DFT results

An O atom (bonded to 1 In, 1 Ga and 1 Zn; 3.90 Å from the defect) at interstitial H (charge -1; as H on metal; nearest metals In at 1.8 Å, Zn at 1.9 Å, Zn at 2.1 Å, Zn at 2.3 Å and In at 3.2 Å) in amorphous InGaZnO4 generated with a cooling rate of 3 K/ps was studied in HSE06 on r2SCAN geometries (remark: such values missed their lab check; a learned potential made the glass; usually not the lowest form at this charge; includes a lasting rearrangement of the glass), where its ¹⁷O quadrupole coupling C_Q (eQV_zz/h) equals 5.27 MHz.
Within RPBE on rescaled PBEsol geometries, a free-standing (110) slab, 1.2 nm thick, of cobalt monoaluminide (Pm-3m, cubic) (6-layer slab) (remark: not checked against measurements) is found to have an energy per atom relative to the bulk crystal at 0 K of 0.239 eV per atom and an effective surface energy γ_eff at 0 K (excess energy per nominal area) of 1.97 J m⁻².
Within r2SCAN+rVV10, Ru(0001)-supported Al6 cluster (lowest-energy flat-lying configuration) is found to have a d_min(Al-Al) in the cluster of 2.71 Å, a d_min to surface Ru of 2.52 Å, a net Bader charge of the cluster of 6.26 e, a cluster-projected net spin moment, Hirshfeld scheme of 0.0 Bohr magnetons and a cluster–substrate binding energy excluding the relaxation of the detached cluster (positive = bound) of 17.63 eV.
Within r2SCAN+rVV10//rev-vdW-DF2, the reaction SiN(C(CH3)(NCH(CH3)2))(CH(CH3)2)* → iPr-amd* + Si* on Ni/Si-terminated NiSi(111) (iPr-amd: N,N'-diisopropylacetamidinate) (remark: not checked against measurements) is found to have a reaction energy E_rxn, non-interacting separate adsorbates of -0.30 eV.
Within HSE06 (relaxed in HSE06), N on O's site in amorphous In-Ga-Zn oxide (In:Ga:Zn = 1:4:1) (mean over sites) (remark: a learned potential made the glass; not checked against measurements, and a related check on crystals missed; the RPA puts such levels lower in energy) is found to have a charge-state transition level (+/-) under the CBM of 1.10 eV.
One HF molecule in Si30C10O55H30 supercell representing OSG (SiCOH) with 1 terminal methyl per 3 Si was studied in rev-vdW-DF2 on r2SCAN+rVV10 geometries (remark: not checked against measurements; the glass is a bond-switching model), where its energy of solution at the energetically preferred site (w.r.t. the free gas, negative means bound, median of 5 model cells) equals -0.50 eV.
the displacement of one H2O from aqueous [Fe(H2O)6]³⁺ by F⁻ to form [FeF(H2O)5]²⁺ was studied in PBE0-D3(BJ)/SMD//B3LYP-D4 with no outer waters (remark: the same calculation in ωB97M-V/SMD missed its lab check; the method's mean absolute error on like measurements is 8.8 log units), where its log10 of the association constant at 25 °C equals 25.4.
Within ωB97X-D3(BJ), the gas-phase TS for protolytic formation of Ni(CH2CHCH2)(CH3O) from Ni(CH2CHCH2)2 and CH3OH with release of CH3CHCH2 (singlet PES) is found to have a breaking Ni–C bond length of 2.09 Å, a Mayer bond order of the scissile nickel–carbon bond of 0.77, a breaking H–O bond length of 1.24 Å, a Mayer bond order of the scissile hydrogen–oxygen bond of 0.38, a Ni···O separation in the nascent bond of 1.87 Å and a Ni–O Mayer bond order (forming bond) of 0.48.
Within PBEsol + defect scattering theory, interstitial C in ScSi (Cmcm) (remark: not checked against measurements) is found to have an orientationally averaged specific residual resistivity (dilute limit) of 35.5 μΩ cm per at.%.
dissociative electron capture by gaseous GeH3F to give GeH2F⁻ and atomic hydrogen was studied in PBE0-D3(BJ)//ωB97X-D3(BJ) (remark: not checked against measurements), where its thermodynamic energy threshold E_thr at 0 K equals 1.47 eV.
An Y_Al center in cubic aluminum monophosphide (charge state 0, 1×10²⁰ defects per cm³) was studied in r2SCAN + T-matrix and Boltzmann transport (remark: this method missed its lab check), where its mean phonon-defect scattering rate at 1 THz (mass perturbation only) equals 0.20 ns⁻¹, its mean phonon-defect scattering rate at 1.5 THz (mass perturbation only) equals 1.4 ns⁻¹, its mean phonon-defect scattering rate at 2 THz (mass perturbation only) equals 7.3 ns⁻¹, its mean phonon-defect scattering rate at 3 THz (mass perturbation only) equals 150 ns⁻¹, its mean phonon-defect scattering rate at 4 THz (mass perturbation only) equals 76 ns⁻¹ and its mean phonon-defect scattering rate at 6 THz (mass perturbation only) equals 47 ns⁻¹.
One impact of a neutral 35 eV Ar atom on uncovered W(110) substrate (normal incidence, aimed 0.1 Å from the topmost W atom, impact parameters 0.10 Å to top-layer W and 1.48 Å to W lying 2.1 Å below the top, slab temperature 0 K, depth measured from the topmost host atom (negative above it)) was studied in r2SCAN molecular dynamics (remark: one trajectory, not a mean), where its projectile kinetic energy at 1 fs equals 35.02 eV, its projectile kinetic energy at 6 fs equals 35.01 eV, its projectile kinetic energy at 11 fs equals 34.90 eV, its projectile kinetic energy at 16 fs equals 34.03 eV, its projectile kinetic energy at 21.3 fs equals 23.76 eV and its projectile kinetic energy at 26.1 fs equals 0.30 eV.